Computed values

RPBE at r2SCAN's lattice run on hafnium zirconium oxide HfZrO4 [Pc], carbon-tantalum pair (C_O–Ta_Hf), polar orthorhombic phase, Hf and Zr in alternate (001) planes, charge -3, at a 4-fold site of O, C1 symmetry finished: carbon–tantalum bond distance in the defect center = 1.989 angstrom